Ag₂NiTi₂Se₆ (P3̄1m, trigonal)
functional: r²SCAN shifted to the HSE06 gap
calculated onset above band gap: 0.35 eV
onset of direct absorption at 10 per μm: 1.15 eV
direct absorption at 589 nm: 51 per μm
efficiency of an ideal solar cell 0.5 μm thick by direct absorption: 17.7 %

Ba₅Sb₃F (I4/mcm, tetragonal)
functional: r²SCAN+rVV10 shifted to the HSE06 gap
calculated onset above band gap: 0.18 eV
onset of direct absorption at 10 per μm: 1.74 eV
direct absorption at 589 nm: 20 per μm
efficiency of an ideal solar cell 0.5 μm thick by direct absorption: 26.9 %

MoBr2Cl2 (C2/m)
functional: r²SCAN+U+rVV10 shifted to the HSE06 gap
calculated onset above band gap: 0.19 eV
onset of direct absorption at 10 per μm: 2.08 eV
efficiency of an ideal solar cell 0.5 μm thick by direct absorption: 24.5 %

Na₈As₂Po (Immm, orthorhombic)
functional: r²SCAN shifted to the HSE06 gap + SOC
calculated onset above band gap: 0.16 eV
onset of direct absorption at 10 per μm: 2.35 eV
direct absorption at 589 nm: 8.0 per μm
efficiency of an ideal solar cell 0.5 μm thick by direct absorption: 20.1 %

K₈Bi₂Te (Immm, orthorhombic)
functional: r²SCAN+rVV10 shifted to the HSE06 gap
calculated onset above band gap: 0.22 eV
onset of direct absorption at 10 per μm: 1.95 eV
direct absorption at 589 nm: 15 per μm
efficiency of an ideal solar cell 0.5 μm thick by direct absorption: 22.1 %

CsDy₂Cu₃S₅ (Cmcm, orthorhombic)
functional: r²SCAN shifted to the HSE06 gap
remark: 4f levels left out
calculated onset above band gap: 0.33 eV
onset of direct absorption at 10 per μm: 3.05 eV
direct absorption at 589 nm: 0.00 per μm
efficiency of an ideal solar cell 0.5 μm thick by direct absorption: 8.6 %

Tl3InAt4 (I4/mmm)
functional: r²SCAN+rVV10 shifted to the HSE06 gap
calculated onset above band gap: 0.25 eV
onset of direct absorption at 10 per μm: 2.62 eV
direct absorption at 589 nm: 4.2 per μm
efficiency of an ideal solar cell 0.5 μm thick by direct absorption: 26.0 %

LuZnPO (R3̄m, rhombohedral)
functional: r²SCAN shifted to the HSE06 gap
calculated onset above band gap: 1.02 eV
onset of direct absorption at 10 per μm: 3.47 eV
direct absorption at 589 nm: 0.084 per μm
efficiency of an ideal solar cell 0.5 μm thick by direct absorption: 6.9 %